Ba8Bi5Te in I-4, neutral tellurium on the bismuth site (Te_Bi) (site 2 of 2), supercell size: 28 atoms
functional: r2SCAN+SOC
remark: doubtful: the average over energy may be far from the value at the Fermi level itself, and can even change the other way
density of states within about 0.4 eV of the Fermi energy: 0.377 states/eV per atom